First-principles data

| crystal | space group | method | elastic tensor component C11 [GPa] | elastic tensor component C12 [GPa] | elastic tensor component C13 [GPa] | elastic tensor component C22 [GPa] | elastic tensor component C23 [GPa] | elastic tensor component C33 [GPa] |
|---|---|---|---|---|---|---|---|---|
| Sr6CuZn5 | Cmmm | DFT (r2SCAN) | 52.9 | 14.5 | 19.3 | 53.9 | 18.9 | 47.0 |